DFT results

In2Se (Cmcm), (001) surface, 6.0 Å film / HSE06 / computed band gap E$_g$: 0.00 eV
FeCo$_2$(001) slab (C2/m), 15.8 Å film / HISS (remark: doubtful: it includes the strain energy of another functional's geometry) / surface energy per unit area: 2.56 J m-2
Pt$_2$Ni$_3$ (R$\bar{3}$m) / PBEsol / DOS near E$_F$ (about ±0.4 eV): 1.440 states/eV per atom / spin polarisation near the Fermi level: -56.20 % / maximum local spin moment: 0.769 μ_B
Cs2MgBr2Cl2 (I4/mmm) / HSE06 / computed band gap E$_g$: 5.45 eV
BaZn$_2$AlGe (I4mm), neutral vacancy on the zinc sublattice, 25-atom cell / HSE06 / DOS near E$_F$ (about ±0.4 eV): 0.282 states/eV per atom
CrNiN$_2$(110) slab (I$\bar{4}$2d), 7.6 Å film / r2SCAN (remark: doubtful) / workfunction: 5.25 eV
Ca$_5$Zn$_4$Ga(101) slab (P4/mmm), 10.6 Å film / HSE06 (remark: doubtful: it includes the strain energy of another functional's geometry) / surface energy per unit area: 0.81 J m-2
RhTaO$_4$(001) slab (P2/c), 5.1 Å film / HSE06 / computed band gap E$_g$: 1.91 eV
SrLa$_2$Bi$_9$ (P4/mmm) / r²SCAN+SOC / DOS near E$_F$ (about ±0.4 eV): 0.600 states/eV per atom
Ti$_2$CoPd (P4/mmm) / PBEsol / E$_f$: -0.48 eV per atom
Co3Cu (R-3m), (11-20) surface, 4.9 Å film / MEAM (force field) / surface energy per unit area: 1.94 J m-2
Ta$_2$Mo$_3$(110) slab (P4/mmm), 9.0 Å film / r2SCAN / average nearest-neighbor distance ⟨d$_{NN}$⟩: 2.702 Å / film thickness (nucleus to nucleus): 6.796 Å / smallest interatomic separation: 2.616 Å
SrAgAl6 (P4/mmm) / LDA (remark: doubtful: it includes the strain energy of another functional's geometry) / E$_f$: -0.19 eV per atom
fct FePt, zinc substitutional on iron, 12.5% Zn / LDA / DOS near E$_F$ (about ±0.4 eV): 0.882 states/eV per atom / spin polarisation near the Fermi level: -43.05 % / M$_{tot}$ per cell: 22.79 μ_B / maximum local spin moment: 2.885 μ_B
YScN$_2$(001) slab (I4$_1$/amd), 7.0 Å film / HSE06 / VBM depth below vacuum: 3.74 eV
CuLi6B4O10 (P1, #1) / PBEsol+U / computed E$_{LUMO}$ − E$_{HOMO}$: 2.176 eV